Computed values

HSE06 run on a-Al2O3 on a-InGa3Zn2O8, Ga atom (bonded to 4 O at 1.92 to 2.09 Å and 1 Zn at 2.56 Å; 1.6 Å from the defect's centre; 5.4 Å into the amorphous InGa3Zn2O8 from the interface) at an O vacancy (charge 0; 6.5 Å into the amorphous InGa3Zn2O8 from the interface) in a stack (remark: one small model of the interface) finished: IAO partial charge on Ga in the ground state = 0.47 e
HSE06 run on amorphous InGaZnO4 with an amorphous SiO2 overlayer (model #2), Ga atom (bonded to 4 O at 1.80 to 1.89 Å; 3.4 Å from the defect's centre; 3.4 Å into the amorphous InGaZnO4 from the interface) at an O vacancy with added F (charge +1; 4.0 Å into the amorphous InGaZnO4 from the interface) in a stack (remark: one small model of the interface; includes a wider rearrangement of the stack; atoms move off their sites) finished: IAO partial charge on Ga in the ground state = 1.09 e
HSE06 run on SiO2 on the polar planes of Al0.25Ga0.75N, Ga atom (bonded to 3 N at 2.01 to 2.03 Å; 0.0 Å from the defect's centre; 0.5 Å into the Al0.25Ga0.75N from the interface at the metal face (0001) of Al0.25Ga0.75N) at a Ga dangling bond (backed by three N) (charge 0; spin moment 1 μB; 0.5 Å into the Al0.25Ga0.75N from the interface at the metal face (0001) of Al0.25Ga0.75N) in a stack (remark: one small model of the interface) finished: IAO partial charge on Ga in the ground state = 0.63 e
HSE06 run on pseudomorphic Al0.25Ga0.75N on GaN(0001), Ga atom (bonded to 3 N at 1.86 to 1.87 Å; 2.4 Å from the defect's centre; 3.4 Å into the Al0.25Ga0.75N from the interface at the N face (000-1) of GaN) at an N vacancy (charge +3; 4.1 Å into the Al0.25Ga0.75N from the interface at the N face (000-1) of GaN) in a stack (remark: one small model of the interface; the alloy is an ordered stand-in) finished: IAO partial charge on Ga in the ground state = 0.89 e
HSE06 run on SiO2 on the polar planes of GaN, Ga atom (bonded to 3 O at 1.76 to 2.05 Å and 1 N at 1.96 Å; 1.8 Å from the defect's centre; 1.4 Å into the amorphous SiO2 from the interface at the N face (000-1) of GaN) at an O vacancy (charge +2; 1.7 Å into the amorphous SiO2 from the interface at the N face (000-1) of GaN) in a stack (remark: one small model of the interface; atoms move off their sites) finished: IAO partial charge on Ga in the ground state = 1.07 e
HSE06 run on pseudomorphic Al0.25Ga0.75As layer on a GaAs(001) substrate, Ga atom (bonded to 1 H at 1.89 Å and 3 As at 2.40 to 2.41 Å; bonded to the added H; 6.7 Å into the Al0.25Ga0.75As from the interface) at interstitial H (charge +1; 5.6 Å into the Al0.25Ga0.75As from the interface) in a stack (remark: one small model of the interface; the alloy is an ordered stand-in) finished: IAO partial charge on Ga in the ground state = 0.21 e